Simulation summary

We ran r2SCAN on CaSnRuO6 (P-31c) and found that its states at Fermi level with spin-orbit coupling is 0.45 per eV per atom.
When TaGeAs (P4/nmm, #129) is calculated with r2SCAN, the states at Fermi level with spin-orbit coupling is 0.28 per eV per atom.
When Ta$_{2}$Nb$_{4}$C$_{3}$S$_{3}$ (C2/c, #15) is calculated with r2SCAN, the states at Fermi level with spin-orbit coupling is 0.43 per eV per atom and the cohesive energy with spin-orbit coupling is 6.91 eV/atom.
When Ca2Au3Zn4In (P-4m2) is calculated with r2SCAN, the states at Fermi level with spin-orbit coupling is 0.46 per eV per atom.
We ran r2SCAN on CaAu2GaGe (P4/nmm) and found that its states at Fermi level with spin-orbit coupling is 0.41 per eV per atom.
When HfGa (Pbcm, #57) is calculated with r2SCAN, the states at Fermi level with spin-orbit coupling is 0.41 per eV per atom.
We ran r2SCAN on Hf$_{3}$Zr$_{3}$FeSn$_{2}$ (P$\bar{6}$2m, #189) and found that its states at Fermi level with spin-orbit coupling is 0.82 per eV per atom.
When FeNi$_{3}$Ir$_{2}$ (P$\bar{1}$, #2) is calculated with r2SCAN, the states at Fermi level with spin-orbit coupling is 1.09 per eV per atom and the cohesive energy with spin-orbit coupling is 5.22 eV/atom.
When Sr$_{2}$Pd$_{4}$In$_{3}$Bi (P$\bar{4}$m2, #115) is calculated with r2SCAN, the states at Fermi level with spin-orbit coupling is 0.40 per eV per atom.
We ran r2SCAN on Hf$_{2}$Zr$_{4}$Al$_{3}$N$_{3}$ (C2/c, #15) and found that its states at Fermi level with spin-orbit coupling is 0.35 per eV per atom and its cohesive energy with spin-orbit coupling is 6.16 eV/atom.
When Hf$_{10}$Ga$_{6}$N (P$\bar{3}$1m, #162) is calculated with r2SCAN, the states at Fermi level with spin-orbit coupling is 0.77 per eV per atom.
We ran r2SCAN on Y4PtS3 (Cmmm) and found that its states at Fermi level with spin-orbit coupling is 0.51 per eV per atom and its cohesive energy with spin-orbit coupling is 5.79 eV/atom.
We ran r2SCAN on Li5Pd6Sn (Cmmm) and found that its states at Fermi level with spin-orbit coupling is 0.22 per eV per atom.
We ran r2SCAN on Nb2Ru5B2Sb (P4/mbm) and found that its states at Fermi level with spin-orbit coupling is 0.20 per eV per atom.
When Hf$_{5}$Ge$_{3}$B (P6$_{3}$/mcm, #193) is calculated with r2SCAN, the states at Fermi level with spin-orbit coupling is 0.52 per eV per atom.
We ran r2SCAN on Rh$_{4}$Cu$_{15}$Au (P4/mmm, #123) and found that its states at Fermi level with spin-orbit coupling is 0.64 per eV per atom.
When GdOsRhSi$_{2}$ (I$\bar{4}$m2, #119) is calculated with r2SCAN, the states at Fermi level with spin-orbit coupling is 0.32 per eV per atom.
When Pt$_{5}$AlGe (P4/mmm, #123) is calculated with r2SCAN, the states at Fermi level with spin-orbit coupling is 0.45 per eV per atom.
When Y$_{8}$IrAg$_{2}$ (C2/m, #12) is calculated with r2SCAN, the states at Fermi level with spin-orbit coupling is 0.64 per eV per atom.
We ran r2SCAN on Pt$_{2}$AuIn$_{4}$ (R$\bar{3}$m, #166) and found that its states at Fermi level with spin-orbit coupling is 0.38 per eV per atom.
We ran r2SCAN on Cu4Au2Ga (Cmmm) and found that its states at Fermi level with spin-orbit coupling is 0.35 per eV per atom.
We ran r2SCAN on Rh14IrZn (Amm2) and found that its states at Fermi level with spin-orbit coupling is 1.23 per eV per atom and its cohesive energy with spin-orbit coupling is 5.12 eV/atom.
We ran r2SCAN on HfCo$_{4}$Ga (F$\bar{4}$3m, #216) and found that its states at Fermi level with spin-orbit coupling is 1.36 per eV per atom.
We ran r2SCAN on Ca$_{3}$NiPd$_{6}$Pt$_{2}$ (R$\bar{3}$m, #166) and found that its states at Fermi level with spin-orbit coupling is 0.64 per eV per atom.
We ran r2SCAN on Ag$_{6}$Au$_{5}$ (C2/m, #12) and found that its states at Fermi level with spin-orbit coupling is 0.26 per eV per atom.
We ran r2SCAN on Y2Ir3PdSi4 (P-4m2) and found that its states at Fermi level with spin-orbit coupling is 0.44 per eV per atom.
When LiSrHg2F8 (P-1) is calculated with r2SCAN, the states at Fermi level with spin-orbit coupling is 0.46 per eV per atom.
When Hf$_{4}$Ir$_{5}$Zn (P4/mmm, #123) is calculated with r2SCAN, the states at Fermi level with spin-orbit coupling is 0.53 per eV per atom and the cohesive energy with spin-orbit coupling is 6.63 eV/atom.
We ran r2SCAN on Y$_{2}$ScSnC (P4/mmm, #123) and found that its states at Fermi level with spin-orbit coupling is 0.47 per eV per atom.
We ran r2SCAN on LaRhPtAl$_{5}$ (Imm2, #44) and found that its states at Fermi level with spin-orbit coupling is 0.32 per eV per atom and its cohesive energy with spin-orbit coupling is 4.93 eV/atom.
We ran r2SCAN+U+rVV10 on TlCu$_{2}$OsCl$_{8}$ (P$\bar{1}$, #2) and found that its states at Fermi level with spin-orbit coupling is 0.22 per eV per atom.
When Rb$_{3}$Ac$_{2}$ThS$_{6}$ (C2/m, #12) is calculated with r2SCAN+rVV10, the states at Fermi level with spin-orbit coupling is 0.38 per eV per atom.